DFT results

| crystal | symmetry | case | functional | remark | result |
|---|---|---|---|---|---|
| La3Pt4Zn4 | Immm | r2SCAN structure, axes a < b < c | r2SCAN with spin–orbit coupling + Boltzmann transport with a constant mean free path | the same calculation in r2SCAN missed its lab check; the mean Hall coefficient's sign depends on the scattering that is assumed; so anisotropic that a polycrystal's value can lie far from the mean | ordinary weak-field Hall coefficient at 295 K (negative if electron-like) (field along a) 2.63 ×10⁻¹⁰ m³/C; ordinary weak-field Hall coefficient at 295 K (negative if electron-like) (field along b) -0.445 ×10⁻¹⁰ m³/C; ordinary weak-field Hall coefficient at 295 K (negative if electron-like) (field along c) -3.25 ×10⁻¹⁰ m³/C; ordinary weak-field Hall coefficient at 295 K (negative if electron-like) (averaged over directions) -0.353 ×10⁻¹⁰ m³/C |
| orthorhombic ZrIr | Cmcm | r2SCAN structure, axes a < c < b | LAK + Boltzmann transport with a constant relaxation time | the same calculation in r2SCAN missed its lab check on Hall coefficients for a constant mean free path; a component's sign depends on the scattering that is assumed; so anisotropic that a polycrystal's value can lie far from the mean | ordinary weak-field Hall coefficient at 295 K (negative if electron-like) (field along a) 15.5 ×10⁻¹⁰ m³/C; ordinary weak-field Hall coefficient at 295 K (negative if electron-like) (field along b) -0.204 ×10⁻¹⁰ m³/C; ordinary weak-field Hall coefficient at 295 K (negative if electron-like) (field along c) 2.30 ×10⁻¹⁰ m³/C; ordinary weak-field Hall coefficient at 295 K (negative if electron-like) (averaged over directions) 5.88 ×10⁻¹⁰ m³/C |
| LaCu2Si2 | I4/mmm | r2SCAN structure | LAK + Boltzmann transport with a constant mean free path | the same calculation in r2SCAN missed its lab check | ordinary weak-field Hall coefficient at 295 K (negative if electron-like) (field along a) 4.09 ×10⁻¹⁰ m³/C; ordinary weak-field Hall coefficient at 295 K (negative if electron-like) (field along c) 1.87 ×10⁻¹⁰ m³/C; ordinary weak-field Hall coefficient at 295 K (negative if electron-like) (averaged over directions) 3.35 ×10⁻¹⁰ m³/C |
| rhombohedral SrAg4Sb2 | R-3m | r2SCAN structure | HSE06 + Boltzmann transport with a constant relaxation time | the same calculation in r2SCAN missed its lab check on Hall coefficients for a constant mean free path; the mean Hall coefficient's sign depends on the scattering that is assumed | ordinary weak-field Hall coefficient at 295 K (negative if electron-like) (field along a) -28.4 ×10⁻¹⁰ m³/C; ordinary weak-field Hall coefficient at 295 K (negative if electron-like) (field along c) 99.2 ×10⁻¹⁰ m³/C; ordinary weak-field Hall coefficient at 295 K (negative if electron-like) (averaged over directions) 14.2 ×10⁻¹⁰ m³/C |
| tetragonal CaIr2Ge2 | I4/mmm | r2SCAN structure | r2SCAN + Boltzmann transport with a constant mean free path | this method missed its lab check; the bands' parts of the mean Hall coefficient nearly cancel, so unequal scattering could change even its sign | ordinary weak-field Hall coefficient at 295 K (negative if electron-like) (field along a) 2.43 ×10⁻¹⁰ m³/C; ordinary weak-field Hall coefficient at 295 K (negative if electron-like) (field along c) -3.24 ×10⁻¹⁰ m³/C; ordinary weak-field Hall coefficient at 295 K (negative if electron-like) (averaged over directions) 0.538 ×10⁻¹⁰ m³/C |
| cubic ScAu2In | Fm-3m | r2SCAN structure | LAK + Boltzmann transport with a constant relaxation time | the same calculation in r2SCAN missed its lab check on Hall coefficients for a constant mean free path; the mean Hall coefficient's sign depends on the scattering that is assumed | ordinary weak-field Hall coefficient at 295 K (negative if electron-like) -0.286 ×10⁻¹⁰ m³/C |
| BaSn3 | P63/mmc | r2SCAN structure | PBEsol + Boltzmann transport with a constant relaxation time | the same calculation in r2SCAN missed its lab check on Hall coefficients for a constant mean free path; so anisotropic that a polycrystal's value can lie far from the mean | ordinary weak-field Hall coefficient at 295 K (negative if electron-like) (field along a) -0.091 ×10⁻¹⁰ m³/C; ordinary weak-field Hall coefficient at 295 K (negative if electron-like) (field along c) -26.5 ×10⁻¹⁰ m³/C; ordinary weak-field Hall coefficient at 295 K (negative if electron-like) (averaged over directions) -8.90 ×10⁻¹⁰ m³/C |
| tetragonal TaPd | P4/nmm | - | PBEsol + Boltzmann transport with electron-phonon scattering | the same calculation in r2SCAN missed its lab check on Hall coefficients for a constant mean free path; so anisotropic that a polycrystal's value can lie far from the mean | ordinary weak-field Hall coefficient at 295 K (negative if electron-like) (field along a) 2.84 ×10⁻¹⁰ m³/C; ordinary weak-field Hall coefficient at 295 K (negative if electron-like) (field along c) 0.079 ×10⁻¹⁰ m³/C; ordinary weak-field Hall coefficient at 295 K (negative if electron-like) (averaged over directions) 1.92 ×10⁻¹⁰ m³/C; phonon-limited Hall mobility at 295 K (from the means over directions) 13 cm²/(V s) |
| orthorhombic Ta3B4 | Immm | r2SCAN structure, axes a < b < c | LAK + Boltzmann transport with a constant mean free path | the same calculation in r2SCAN missed its lab check; a component's sign depends on the scattering that is assumed | ordinary weak-field Hall coefficient at 295 K (negative if electron-like) (field along a) -2.33 ×10⁻¹⁰ m³/C; ordinary weak-field Hall coefficient at 295 K (negative if electron-like) (field along b) -0.029 ×10⁻¹⁰ m³/C; ordinary weak-field Hall coefficient at 295 K (negative if electron-like) (field along c) -1.93 ×10⁻¹⁰ m³/C; ordinary weak-field Hall coefficient at 295 K (negative if electron-like) (averaged over directions) -1.43 ×10⁻¹⁰ m³/C |
| hexagonal nickel nitride | - | r2SCAN structure | HSE06 + Boltzmann transport with a constant relaxation time | the same calculation in r2SCAN missed its lab check on Hall coefficients for a constant mean free path; so anisotropic that a polycrystal's value can lie far from the mean | ordinary weak-field Hall coefficient at 295 K (negative if electron-like) (field along a) 1.04 ×10⁻¹⁰ m³/C; ordinary weak-field Hall coefficient at 295 K (negative if electron-like) (field along c) 5.00 ×10⁻¹⁰ m³/C; ordinary weak-field Hall coefficient at 295 K (negative if electron-like) (averaged over directions) 2.36 ×10⁻¹⁰ m³/C |
| orthorhombic Rh2Si | Pnma | r2SCAN structure, axes b < a < c | r2SCAN + Boltzmann transport with a constant mean free path | this method missed its lab check; the bands' parts of the mean Hall coefficient nearly cancel, so unequal scattering could change even its sign | ordinary weak-field Hall coefficient at 295 K (negative if electron-like) (field along a) 0.212 ×10⁻¹⁰ m³/C; ordinary weak-field Hall coefficient at 295 K (negative if electron-like) (field along b) -2.12 ×10⁻¹⁰ m³/C; ordinary weak-field Hall coefficient at 295 K (negative if electron-like) (field along c) -3.27 ×10⁻¹⁰ m³/C; ordinary weak-field Hall coefficient at 295 K (negative if electron-like) (averaged over directions) -1.73 ×10⁻¹⁰ m³/C |
| tetragonal SrPd2P2 | I4/mmm | r2SCAN structure | PBEsol + Boltzmann transport with a constant relaxation time | the same calculation in r2SCAN missed its lab check on Hall coefficients for a constant mean free path; the mean Hall coefficient's sign depends on the scattering that is assumed | ordinary weak-field Hall coefficient at 295 K (negative if electron-like) (field along a) -0.444 ×10⁻¹⁰ m³/C; ordinary weak-field Hall coefficient at 295 K (negative if electron-like) (field along c) 0.399 ×10⁻¹⁰ m³/C; ordinary weak-field Hall coefficient at 295 K (negative if electron-like) (averaged over directions) -0.163 ×10⁻¹⁰ m³/C |